Computed values

| Compound | Space group | Case | Method | Result | experiment |
|---|---|---|---|---|---|
| RaOs2O6 | P2_12_12_1 | - | r²SCAN | density 9.37 g/cm³; energy above competing phases 14 meV/atom; cohesive energy 5.51 eV/atom | - |
| Co2B6O9ClF2(NO3) | P3 | - | r²SCAN+U+rVV10 | density 3.03 g/cm³; energy above competing phases 50 meV/atom | - |
| Tm5ZrMnCo9Si2 | R3m | non-spin-polarized | r²SCAN | density 10.22 g/cm³; states at Fermi level 0.721 per eV per atom | - |
| KNH2 | P2_1/m | - | SCAN | density 1.78 g/cm³ | density 1.65 g/cm³ |
| BeSi(AsO4)2 | P-4 | - | r²SCAN | density 3.17 g/cm³; energy above competing phases 4 meV/atom; cohesive energy 5.05 eV/atom | - |
| Ba5CAs2 | P1 | - | r²SCAN | density 4.41 g/cm³; energy above competing phases 21 meV/atom; cohesive energy 3.80 eV/atom | - |
| FeRuIrAl | P4mm | - | r²SCAN | density 11.70 g/cm³; energy above competing phases 58 meV/atom; cohesive energy 5.93 eV/atom; states at Fermi level 0.36 per eV per atom | - |
| TiGe3N5 | P3m1 | - | r²SCAN | density 5.41 g/cm³; energy above competing phases 78 meV/atom; cohesive energy 4.96 eV/atom; states at Fermi level 0.08 per eV per atom | - |